## Si on an Al site at the metastable structure of the coincident-site interface of θ-CuAl2(001) (Al termination) with WC-type TaN(0001) (Ta termination), areal solute density 1/1.08 nm⁻², commensurate 3:15 surface cells, θ = 15°, ε(TaN) = 0.1%, -3.7%
PBEsol results
remark: not checked against measurements; an idealized interface, with no sites tried inside the TaN; the clean interface may be only metastable
minimum segregation energy over all sites, relative to a substitutional site in bulk CuAl2 (negative if bound): -0.39 eV